Calculated properties

Task: estimate the PET-MAD-S 1.6 (machine-learned potential) result for InAl₂BAs₄ (space group Amm2).
Answer: formation enthalpy -0.21 eV per atom

Task: estimate the r2SCAN meta-GGA result for CsMgSb (space group P4/nmm).
Answer: formation enthalpy -0.74 eV per atom

When GeO (phase not stated) is measured, the formation enthalpy is -261.9 kJ/mol (298.15 K, brown form).
Q: What does r²SCAN+rVV10 give for GeO (space group Pca2₁)?
A: The formation enthalpy is -1.26 eV per atom.

Task: estimate the GGA-PBEsol result for Li2BaZrO4 (space group I-42m).
Answer: formation enthalpy -2.70 eV per atom